Simulation summary

## capacitor at V = 0 (film: wurtzite AlN (0001), both electrodes: TiN (111) with Ti termination), 8 cation planes thick, rock-salt TiN strained to fit the film, abrupt single-domain model, with 1/3 N removed for each outermost cation at its top interface, polarized toward the top interface, planes counted from the interface that the polarization points away from
r2SCAN+rVV10 results
remark: not checked against measurements
mean cation Bader charge in cation plane 1: 2.39 e
mean cation Bader charge in cation plane 2: 2.40 e
mean cation Bader charge in cation plane 3: 2.40 e
mean cation Bader charge in cation plane 4: 2.40 e
mean cation Bader charge in cation plane 5: 2.40 e
mean cation Bader charge in cation plane 6: 2.40 e

## a shorted capacitor of polar (Pca21) Hf0.5Zr0.5O2 (001) between Ta-ended TaN(111) electrodes, 8 cation planes thick, ordered alloy, rock-salt TaN strained to fit the film, abrupt single-domain model, polarization counted from cubic fluorite, with 1 O added for each outermost cation at its top interface, polarized toward the top interface, planes counted from the interface that the polarization points away from
r2SCAN+rVV10 results
remark: not checked against measurements; an electrode reconstructed
mean cation Bader charge in cation plane 1: 2.27 e
mean cation Bader charge in cation plane 2: 2.66 e
mean cation Bader charge in cation plane 3: 2.67 e
mean cation Bader charge in cation plane 4: 2.67 e
mean cation Bader charge in cation plane 5: 2.67 e
mean cation Bader charge in cation plane 6: 2.67 e

## tetragonal (P4mm) BaTiO3(001) sandwiched between short-circuited Pt(001) electrodes, 17 cation planes thick, terminated by BaO, fcc platinum strained to the film, atomically sharp single-domain model, La in place of all outermost cations at the top interface, polarized away from the top interface, planes counted from the interface the polarization leaves
r2SCAN+rVV10 results
remark: not checked against measurements
mean cation Bader charge in cation plane 1: 2.06 e
mean cation Bader charge in cation plane 2: 2.29 e
mean cation Bader charge in cation plane 3: 1.56 e
mean cation Bader charge in cation plane 4: 2.29 e
mean cation Bader charge in cation plane 5: 1.56 e
mean cation Bader charge in cation plane 6: 2.28 e

## a shorted capacitor of polar (Pca21) Hf0.5Zr0.5O2 (001) between Cr(110) electrodes, 8 cation planes thick, ordered alloy, bcc Cr strained to fit the film, abrupt single-domain model, polarization counted from cubic fluorite, planes counted from the interface that the polarization points away from
r2SCAN+rVV10 results
remark: not checked against measurements; the electrode is strained by up to 5.4%
mean cation Bader charge in cation plane 1: 2.44 e
mean cation Bader charge in cation plane 2: 2.67 e
mean cation Bader charge in cation plane 3: 2.67 e
mean cation Bader charge in cation plane 4: 2.67 e
mean cation Bader charge in cation plane 5: 2.67 e
mean cation Bader charge in cation plane 6: 2.67 e

## shorted capacitor of tetragonal (P42/nmc) Hf0.5Zr0.5O2 (100) between O-ended RuO2(100) electrodes, 8 cation planes thick, ordered alloy, clamped to the polar phase's lattice, pseudocubic indices, fourfold axis in the plane along the polar phase's long axis, rutile RuO2 strained to fit the film, abrupt single-domain model, planes counted from an interface, mean of both sides
r2SCAN+rVV10 results
remark: not checked against measurements; an electrode reconstructed
mean cation Bader charge in cation plane 1: 2.65 e
mean cation Bader charge in cation plane 2: 2.67 e
mean cation Bader charge in cation plane 3: 2.67 e
mean cation Bader charge in cation plane 4: 2.67 e

## a shorted capacitor of wurtzite AlN (0001) between W(110) electrodes, 8 cation planes thick, bcc W strained to fit the film, abrupt single-domain model, polarized from bottom to top, with one N vacancy in the outermost layer at the top interface, one per 42 Å², neutral cell, planes counted from the interface that the polarization points away from
r2SCAN+rVV10 results
remark: not checked against measurements
mean cation Bader charge in cation plane 1: 2.39 e
mean cation Bader charge in cation plane 2: 2.40 e
mean cation Bader charge in cation plane 3: 2.40 e
mean cation Bader charge in cation plane 4: 2.40 e
mean cation Bader charge in cation plane 5: 2.40 e
mean cation Bader charge in cation plane 6: 2.40 e

## IrO2/o-Hf0.5Zr0.5O2/IrO2 stack in short circuit ((001)-oriented Pca2_1 film, O-terminated (100) electrodes), 8 cation planes thick, ordered alloy, rutile IrO2 strained to fit the film, abrupt single-domain model, polarization counted from cubic fluorite, with 1 O added for each outermost cation at its top interface, polarized away from the top interface, planes counted from the interface that the polarization points away from
r2SCAN+rVV10 results
remark: not checked against measurements; the film became distorted at an interface
mean cation Bader charge in cation plane 1: 2.66 e
mean cation Bader charge in cation plane 2: 2.67 e
mean cation Bader charge in cation plane 3: 2.67 e
mean cation Bader charge in cation plane 4: 2.67 e
mean cation Bader charge in cation plane 5: 2.67 e
mean cation Bader charge in cation plane 6: 2.67 e